At the PET-OMat-S (machine-learned potential) level, ordered W0.5Mo0.5Ge0.5Si1.5 (Cm, No. 8) shows a volume of 14 Å³ per atom.

According to SevenNet-0 (machine-learned potential), Sr2PbZrO6 (Fm-3m, No. 225) has a volume of 15 Å³ per atom.

At the PBE+D3(BJ) level, NbWTe4 (Pmn21, No. 31) shows a density of states within about 0.4 eV of the Fermi level of 0.374 states/eV per atom.

According to PBE, Sc2AlIn3N6 (P1, No. 1) (-0.75% biaxial strain in the (010) plane) has a lattice constant a of 5.974 Å, a lattice constant b of 6.046 Å, a lattice constant c of 6.478 Å, a density of 5.228 g/cm³, a mean distance to the nearest neighbour of 2.032 Å and a shortest distance from In to its first shell of neighbours of 2.137 Å.